Computed values

rhombohedral ZrNp3Rb3Se8 (space group No. 166)
functional: r²SCAN+rVV10
total magnetic moment per atom: 0.80 μB per atom

trigonal MgCu2Rb3Cl9 (space group No. 164)
functional: DFT (r2SCAN)
total magnetic moment per atom: 0.00 μB per atom

monoclinic UCu4Ba2Se6 (space group No. 14)
functional: DFT (r2SCAN)
total magnetic moment per atom: 0.15 μB per atom

tetragonal CuVGe2 (space group No. 129)
functional: DFT (r2SCAN)
total magnetic moment per atom: 0.00 μB per atom

rhombohedral PuAc6O12 (space group No. 148)
functional: r²SCAN+U
total magnetic moment per atom: 0.11 μB per atom

monoclinic Mo5PaO16 (space group No. 3)
functional: r²SCAN+U
total magnetic moment per atom: 0.00 μB per atom

orthorhombic IrCo5Mo2 (space group No. 38)
functional: DFT (r2SCAN)
total magnetic moment per atom: 0.00 μB per atom

Ti6SnBi (space group Pm-3)
functional: DFT (r2SCAN)
total magnetic moment per atom: 0.77 μB per atom

hexagonal GaIrV (space group No. 189)
functional: DFT (r2SCAN)
total magnetic moment per atom: 0.00 μB per atom

La3Zn2Ga (space group P4/mmm)
functional: DFT (r2SCAN)
total magnetic moment per atom: 0.07 μB per atom

trigonal IrAlTlO6 (space group No. 163)
functional: DFT (r2SCAN)
total magnetic moment per atom: 0.00 μB per atom

monoclinic CoAc2CaO6 (space group No. 14)
functional: r²SCAN+U
total magnetic moment per atom: 0.00 μB per atom

tetragonal CuCoBa2N (space group No. 123)
functional: DFT (r2SCAN)
total magnetic moment per atom: 0.00 μB per atom

Na4CrIr3S8 (space group R-3m)
functional: DFT (r2SCAN)
total magnetic moment per atom: 0.00 μB per atom

AgMn3O8 (space group C2/m)
functional: r²SCAN+U
total magnetic moment per atom: 0.50 μB per atom

tetragonal CoSc4 (space group No. 87)
functional: DFT (r2SCAN)
total magnetic moment per atom: 0.00 μB per atom

hexagonal Al9Mn3Ge (space group No. 194)
functional: DFT (r2SCAN)
total magnetic moment per atom: 0.00 μB per atom

Cu2InRuO6 (space group P-1)
functional: DFT (r2SCAN)
total magnetic moment per atom: 0.10 μB per atom

triclinic W5ZnCu4O20 (space group No. 1)
functional: r²SCAN+U
total magnetic moment per atom: 0.00 μB per atom

rhombohedral V2EuSr2O8 (space group No. 166)
functional: DFT (r2SCAN)
total magnetic moment per atom: 0.54 μB per atom

pyroxene LiGe2VO6
functional: r²SCAN+U
total magnetic moment per atom: 0.00 μB per atom

hexagonal NiFrI3 (space group No. 194)
functional: r²SCAN+U+rVV10
total magnetic moment per atom: 0.00 μB per atom

triclinic Co3Cu5Sr4Ba4O24 (space group No. 1)
functional: r²SCAN+U
total magnetic moment per atom: 0.00 μB per atom

triclinic RuCu2AgF8 (space group No. 2)
functional: DFT (r2SCAN)
total magnetic moment per atom: 0.25 μB per atom

monoclinic SnCrLaSrO6 (space group No. 7)
functional: r²SCAN+U
total magnetic moment per atom: 0.30 μB per atom

hexagonal Sn2CoSc6 (space group No. 189)
functional: DFT (r2SCAN)
total magnetic moment per atom: 0.32 μB per atom

monoclinic PdNi3Co4 (space group No. 12)
functional: DFT (r2SCAN)
total magnetic moment per atom: 1.26 μB per atom

Rb3Fe2Cl9 (space group P-3m1)
functional: r²SCAN+U+rVV10
total magnetic moment per atom: 0.00 μB per atom

tetragonal Al5Rh4Mn (space group No. 123)
functional: DFT (r2SCAN)
total magnetic moment per atom: 0.28 μB per atom

monoclinic AgAl2O7B2 (space group No. 5)
functional: DFT (r2SCAN)
total magnetic moment per atom: 0.08 μB per atom

tetragonal IrFeMn2 (space group No. 119)
functional: DFT (r2SCAN)
total magnetic moment per atom: 0.80 μB per atom

orthorhombic EuBF4Cl (space group No. 31)
functional: DFT (r2SCAN)
total magnetic moment per atom: 1.00 μB per atom